single Ag atom on unsupported graphene with one V_C point defect | RPBE on r2SCAN+rVV10 geometries (remark: not checked against measurements) | barrier to pass through the sheet from where it lands 3.18 eV | barrier to pass through the sheet from its deepest site 3.04 eV
single Ca atom on free-standing graphene with a V4 pore formed by removing a C atom together with its three nearest neighbours, 6 rim atoms each capped by one H | HSE06+rVV10 on r2SCAN+rVV10 geometries (remark: not checked against measurements; leaving the opening costs more) | barrier to pass through the sheet from where it lands 0.49 eV